wurtzite AlN with Y on 41.7% of the cation sites, stress-free, one quasi-random Al28Y20N48 cell by HSE06 on r2SCAN+rVV10 geometries (remark: this method missed its lab check) => calculated band gap E_g (counting any defect levels) 3.60 eV
the Ti-terminated rock-salt TiN(111) / bcc Mo(110) junction, listed from the bottom up, matched at 9:10 surface cells, strained by up to 0.7%, close-packed rows parallel by PBEsol + Landauer transport (remark: the same calculation in r2SCAN missed its lab check on sharp joins of pure metals; an idealized interface) => ASR (area-specific resistance) 1.43 fΩ m², mode-averaged reflection probability of electrons injected from the bottom TiN electrode 65.9 %, average probability that an electron coming from the upper Mo is reflected 62.3 %, areal Landauer conductance 0.4499 ×10¹⁵ S/m²
SiBrCH3(a) → CH3(a) + SiBr(a) at the Si-terminated TaSi2(10-12) surface by harmonic transition-state theory on r2SCAN+rVV10//rev-vdW-DF2 (remark: the same calculation in rev-vdW-DF2 missed its lab check on barriers; a lower path, on which other bonds change too, may exist) => log₁₀ of the forward rate constant k_f (s⁻¹) at 200 °C -1.6, log₁₀ of the forward rate constant k_f (s⁻¹) at 300 °C 0.9, log₁₀ of the forward rate constant k_f (s⁻¹) at 400 °C 2.7, log10 of the reverse rate coefficient in s⁻¹ per surface site at 300 °C, for unit coverages of the reacting species -2.6
Hf monomer on Hf(0001) by transition-state theory on r2SCAN+rVV10 with PBEsol's prefactor (remark: this method missed its lab check on barriers; the slab's magnetism may be an artefact; only a scale, as the barrier is under 3 kT) => surface-diffusion hop rate per path, lowest-barrier direction, 100 °C 8.2e+10 s⁻¹, surface-diffusion hop rate per path, lowest-barrier direction, 250 °C 1.7e+11 s⁻¹, surface-diffusion hop rate per path, lowest-barrier direction, 400 °C 2.6e+11 s⁻¹
gallium antimonide-I, carbon on the antimony site (CSb), q = -1, defect density 1×10²⁰ cm⁻³, RTA at 300 K, without phonon-carrier scattering by HSE06 (partly with r2SCAN force constants) + T-matrix and Boltzmann transport (remark: the same calculation in r2SCAN missed its lab check on dopants that give free carriers; the defect's scattering is probably a little low) => 50% accumulation frequency of the lattice thermal conductivity 1.1 THz, cutoff phonon mean free path for 50% accumulation of κ_lat 610 nm
clean (110) surface of tungsten, reaction HfCp(NMe2)3 → C11H22HfN3* + H* (by C-H scission; HfCp(NMe2)3 = (cyclopentadienyl)tris(dimethylamido)hafnium) at a full inhibitor layer of bis(dimethylamino)dimethylsilane (bound by SiMe2(NMe2)2 → SiC4H12N* + C2H6N*; 1.3 per nm²), cell footprint 1.48 nm², gas pressure set to 10 Pa by transition-state theory on optB88-vdW//r2SCAN+rVV10 (remark: not checked against measurements; the inhibitors move aside, over an unknown barrier; with estimated vibrations) => Arrhenius parameter E_a for the rate constant from the adsorbed state at 250 °C 1.37 eV, common logarithm of the forward reaction rate coefficient (per second, from the adsorbed state) at 250 °C -5.0, log10(k_rev/s⁻¹) at 250 °C 5.2, log10 of the reaction probability per surface collision at 250 °C -16.5
the aqueous conversion of [Ni(C6H15NO3)(H2O)2]²⁺ (octahedral, triplet, ligand bound by 3 alcohol OH and 1 amine N, protonated at coordinated alcohol O ×3) to [Ni(C6H15NO3)(H2O)3]²⁺ (octahedral, triplet, ligand bound by 2 alcohol OH and 1 amine N, protonated at alcohol O and coordinated alcohol O ×2), balanced by liquid water; ligand, in any protonation state: triethanolamine by PBE0-D3(BJ)/SMD//B3LYP-D4 with no outer waters (remark: not checked against measurements) => standard free energy change ΔG° at 25 °C 6.4 kJ/mol
amorphous InGaZnO4 (cooled at 270 K/ps), Ga atom (bonded to 4 O at 1.79 to 1.89 Å) (the lower in coupling of 2 such), defect-free, quenched sample 2 by r2SCAN (remark: such values missed their lab check; a learned potential made the glass) => ⁷¹Ga quadrupolar coupling constant C_Q 15.9 MHz, quadrupolar asymmetry parameter η_Q 0.84